First-principles data

At the r2SCAN+rVV10 level, Al substituting for Zn in LaZnC (C2/m) (1 in 8) shows a substitutional energy of -0.20 eV.